First-principles data

Within r²SCAN with HSE06 band edges, Sc on Ge's site in zinc-blende GeSi (F-43m) (with the pure elements as reservoirs) (remark: not checked against measurements) is found to have an E_form (EF at midgap) of 2.14 eV and a preferred defect charge q with the electron chemical potential at mid-gap of -1 e.

Within r²SCAN with HSE06 band edges, a Nb atom occupying a Si lattice site in 3C-silicon carbide (F-43m, #216) (Δμi = 0 for all elements, relative to the elemental phases) (remark: not checked against measurements) is found to have an E_form (EF at midgap) of 2.20 eV and a preferred defect charge q with the electron chemical potential at mid-gap of 1 e.

An Al atom occupying a Ga lattice site in zinc-blende gallium arsenide (Δμi = 0 for all elements, relative to the elemental phases) was studied in r²SCAN with HSE06 band edges (remark: not checked against measurements), where its E_form (EF at midgap) equals -0.32 eV and its preferred defect charge q with the electron chemical potential at mid-gap equals 0.00 e.

Within r²SCAN with HSE06 band edges, a Zr atom occupying an Y lattice site in yttrium aluminum garnet (YAG) (Δμi = 0 for all elements, relative to the elemental phases) (remark: not checked against measurements) is found to have an E_form (EF at midgap) of 0.34 eV and a preferred defect charge q with the electron chemical potential at mid-gap of 1 e.

A Co atom occupying an Al lattice site in In3AlAs4 (P-43m, #215) (ordered compound, μi set to the pure elements) was studied in r²SCAN+rVV10 with HSE06 band edges (remark: not checked against measurements), where its E_form (EF at midgap) equals 2.08 eV and its preferred defect charge q with the electron chemical potential at mid-gap equals -1 e.

Co at an interstitial site in zinc-blende gallium phosphide (F-43m, #216) (Δμi = 0 for all elements, relative to the elemental phases) was studied in r²SCAN with HSE06 band edges (remark: a lower state may be missing; not checked against measurements), where its E_form (EF at midgap) equals 2.13 eV and its preferred defect charge q with the electron chemical potential at mid-gap equals 1 e.

A Bi atom occupying a Hf lattice site in HZO (P-1, #2) (ordered compound, μi set to the pure elements) was studied in HSE06 (remark: a hybrid suits this metal reservoir poorly; not checked against measurements), where its E_form (EF at midgap) equals 8.47 eV, its preferred defect charge q with the electron chemical potential at mid-gap equals -1 e, its E_form at the VBM (q = +1) equals 7.17 eV and its E_form at the VBM (q = -1) equals 11.19 eV.

P at an interstitial site in alpha-alumina (Δμi = 0 for all elements, relative to the elemental phases) was studied in HSE06 (remark: a lower state may be missing; not converged with the cell's size; not checked against measurements), where its E_form (EF at midgap) equals 7.37 eV, its preferred defect charge q with the electron chemical potential at mid-gap equals 3 e, its E_form at the VBM (q = +4) equals -6.90 eV, its E_form at the VBM (q = +3) equals -4.79 eV, its E_form at the VBM (q = +1) equals 4.64 eV and its E_form at the VBM (q = -1) equals 15.76 eV.

W on Ga's site in β-Ga2O3 (C2/m) (on the 4i site with 6 O neighbours at a mean 2.00 Å, with the pure elements as reservoirs) was studied in HSE06 (remark: a hybrid suits this metal reservoir poorly; not checked against measurements), where its E_form (EF at midgap) equals -0.22 eV, its preferred defect charge q with the electron chemical potential at mid-gap equals 2 e, its E_form at the VBM (q = +3) equals -6.33 eV, its E_form at the VBM (q = +2) equals -4.45 eV, its E_form at the VBM (q = +1) equals -1.47 eV and its E_form at the VBM (q = 0) equals 2.57 eV.

Within HSE06, Fe at an interstitial site in disilicon dinitride oxide (Cmc2_1, #36) (Δμi = 0 for all elements, relative to the elemental phases) (remark: a lower state may be missing; a hybrid suits this metal reservoir poorly; not checked against measurements) is found to have an E_form (EF at midgap) of 2.77 eV, a preferred defect charge q with the electron chemical potential at mid-gap of 1 e, an E_form at the VBM (q = +2) of -3.05 eV, an E_form at the VBM (q = +1) of -0.53 eV, an E_form at the VBM (q = -1) of 9.01 eV and an E_form at the VBM (q = -2) of 14.73 eV.

Within rev-vdW-DF2 with HSE06 band edges, W at an interstitial site in boron carbide (Cm, #8) (Δμi = 0 for all elements, relative to the elemental phases) (remark: a lower state may be missing; not checked against measurements) is found to have an E_form (EF at midgap) of 7.61 eV and a preferred defect charge q with the electron chemical potential at mid-gap of 0.00 e.

Within r²SCAN with HSE06 band edges, a Mg atom occupying a Sn lattice site in rutile tin dioxide (Δμi = 0 for all elements, relative to the elemental phases) (remark: not checked against measurements) is found to have an E_form (EF at midgap) of 1.99 eV and a preferred defect charge q with the electron chemical potential at mid-gap of -1 e.